Calculated properties

elemental silicon, interstitial tantalum, net spin 2 μB at charge +1 and 1 μB at charge 0
functional: HISS + one-dimensional multiphonon theory with HSE06 coupling
remark: the spin is unsure; from an extrapolated curve; other routes probably dominate; such values missed their lab check badly, and real capture can be far faster
electron trapping cross-section at room temperature, direct multiphonon mechanism, trap charge +1 before capture: 3.1e-19 cm²

alpha-aluminum(III) oxide (R-3c, rhombohedral), rhodium substitutional on aluminum, net spin 1 μB at charge -1 and 2 μB at charge -2
functional: HISS + one-dimensional multiphonon theory with HSE06 coupling
remark: the carrier changes its orbital on the way; such values missed their lab check badly, and real capture can be far faster
electron trapping cross-section at room temperature, direct multiphonon mechanism, trap charge -1 before capture: 5e-18 cm²

m-hafnium(IV) oxide, hydrogen-hydrogen pair (H_i–H_i), net spin 1 μB at charge -1 and 0 μB at charge -2, in a metastable form at charge -2
functional: HISS + one-dimensional multiphonon theory with HSE06 coupling
remark: one charge is never the lowest (negative U); the pair isn't bound at some charges; one vibration describes it poorly; such values missed their lab check badly, and real capture can be far faster
electron trapping cross-section at room temperature, direct multiphonon mechanism, trap charge -1 before capture: 3.9e-16 cm²

β-Ga2O3 (C2/m), C on O's site, on the O site with 3 Ga neighbours at a mean 1.91 Å, net spin 0 μB at charge +2 and 1 μB at charge +1, in a metastable form at charge +1
functional: r²SCAN + one-dimensional multiphonon theory with HSE06 coupling
remark: one charge is never the lowest (negative U); such values missed their lab check badly, and real capture can be far faster
electron trapping cross-section at room temperature, direct multiphonon mechanism, trap charge +2 before capture: 6.6e-14 cm²

alpha-quartz SiO2 (P3221), Mg on Si's site next to Sn on Si's site, net spin 0 μB at charge 0 and 1 μB at charge -1
functional: HSE06 + one-dimensional multiphonon theory
remark: it has rearranged away from the named sites; a lower electronic state was found; the carrier moves to other atoms on the way, and a lower barrier may exist; one vibration describes it poorly; such values missed their lab check badly, and real capture can be far faster
electron trapping cross-section at room temperature, direct multiphonon mechanism, trap charge 0 before capture: 8.2e-17 cm²
electron trapping cross-section at 150 K, direct multiphonon mechanism, trap charge 0 before capture: 5.5e-17 cm²
electron trapping cross-section at 450 K, direct multiphonon mechanism, trap charge 0 before capture: 1.3e-16 cm²
electron trapping coefficient at room temperature via direct multiphonon emission, trap charge state 0 prior to capture: 1.4e-09 cm³/s
activation energy of the electron capture cross-section near 300 K, charge state 0: 0.02 eV

baddeleyite (zirconium(IV) oxide), silicon substitutional on zirconium, net spin 1 μB at charge -1 and 0 μB at charge -2
functional: HISS + one-dimensional multiphonon theory with HSE06 coupling
remark: a lower electronic state was found; such values missed their lab check badly, and real capture can be far faster
electron trapping cross-section at room temperature, direct multiphonon mechanism, trap charge -1 before capture: 2.4e-17 cm²

β-trisilicon tetranitride, silicon monovacancy, net spin 2 μB at charge 0 and 1 μB at charge -1
functional: r²SCAN + one-dimensional multiphonon theory with HSE06 coupling
remark: from an extrapolated curve; near or past the s-wave limit, so it only shows fast capture; such values missed their lab check badly, and real capture can be far faster
hole-capture cross section of the -1 charge state at room temperature, direct multiphonon process: 4.2e-13 cm²

4H-carborundum (P63mc, hexagonal), interstitial hydrogen, net spin 1 μB at charge 0 and 0 μB at charge -1, in a metastable form at charge -1
functional: HISS + one-dimensional multiphonon theory with HSE06 coupling
remark: one charge is never the lowest (negative U); from an extrapolated curve; other routes probably dominate; such values missed their lab check badly, and real capture can be far faster
hole-capture cross section of the -1 charge state at room temperature, direct multiphonon process: 1.3e-19 cm²

gallium mononitride, beryllium substitutional on gallium, net spin 1 μB at charge 0 and 0 μB at charge -1
functional: r²SCAN + one-dimensional multiphonon theory with HSE06 coupling
remark: one charge would lose its carrier to a band; this level is far from its measurements; such values missed their lab check badly, and real capture can be far faster
electron trapping cross-section at room temperature, direct multiphonon mechanism, trap charge 0 before capture: 7.5e-24 cm²

gallium monoarsenide, arsenic monovacancy, net spin 0 μB at charge +3 and 1 μB at charge +2
functional: HISS + one-dimensional multiphonon theory with HSE06 coupling
remark: one charge is never the lowest (negative U); depends on where the coupling is taken; such values missed their lab check badly, and real capture can be far faster
hole-capture cross section of the +2 charge state at room temperature, direct multiphonon process: 3.8e-18 cm²

indium gallium zinc oxide (P2/m, monoclinic), zinc-on-indium antisite, with its cations ordered, on the In site with 6 O neighbours at a mean 2.19 Å, net spin 1 μB at charge 0 and 0 μB at charge -1, in a metastable form at charge -1
functional: r²SCAN + one-dimensional multiphonon theory with HSE06 coupling
remark: other routes probably dominate; such values missed their lab check badly, and real capture can be far faster
electron trapping cross-section at room temperature, direct multiphonon mechanism, trap charge 0 before capture: 4.9e-23 cm²

hafnium(IV) silicate (I41/amd, tetragonal), oxygen monovacancy, net spin 0 μB at charge 0 and 1 μB at charge -1
functional: r²SCAN + one-dimensional multiphonon theory with HSE06 coupling
remark: one charge is never the lowest (negative U); the carrier changes its orbital on the way; from an extrapolated curve; near or past the s-wave limit, so it only shows fast capture; depends on where the coupling is taken; such values missed their lab check badly, and real capture can be far faster
electron trapping cross-section at room temperature, direct multiphonon mechanism, trap charge 0 before capture: 4.3e-16 cm²

zinc-blende Si0.5Ge0.5, interstitial fluorine, an ordered alloy, net spin 0 μB at charge +1 and 1 μB at charge 0
functional: HISS + one-dimensional multiphonon theory with HSE06 coupling
remark: the same atoms are lower as another defect; one charge is never the lowest (negative U); such values missed their lab check badly, and real capture can be far faster
hole-capture cross section of the 0 charge state at room temperature, direct multiphonon process: 5.3e-21 cm²

germanium, substitutional iridium impurity, net spin 1 μB at charge 0 and 0 μB at charge -1
functional: DD-r²SCAN + one-dimensional multiphonon theory with HSE06 coupling
remark: the spin is unsure; the carrier changes its orbital on the way; from an extrapolated curve; such values missed their lab check badly, and real capture can be far faster
electron trapping cross-section at room temperature, direct multiphonon mechanism, trap charge 0 before capture: 4.7e-15 cm²

zinc monoxide, nitrogen substitutional on oxygen, net spin 1 μB at charge 0 and 0 μB at charge -1
functional: DD-r²SCAN + one-dimensional multiphonon theory with HSE06 coupling
remark: this level is far from its measurements; from an extrapolated curve; other routes probably dominate; near or past the s-wave limit, so it only shows fast capture; depends on where the coupling is taken; such values missed their lab check badly, and real capture can be far faster
hole-capture cross section of the -1 charge state at room temperature, direct multiphonon process: 3.7e-19 cm²